First-principles data

* ZrSnP2Cl2, ultrathin sheet: HSE (remark: doubtful) VBM depth below vacuum 6.13 eV
* La2ScAlO6 (No. 123): r²SCAN (remark: doubtful: it includes the strain energy of another functional's geometry) E_f -3.67 eV per atom